DFT results

| formula | symmetry | theory | lowest optical phonon at the zone centre (negative if imaginary) [cm⁻¹] |
|---|---|---|---|
| YIr₂Ge₂ | P4/nmm, tetragonal | GGA-PBEsol | 50.97 |
| MgPd₅Ga₂ | I4/mmm, tetragonal | PET-MAD-S 1.6 (machine-learned potential) | 95.31 |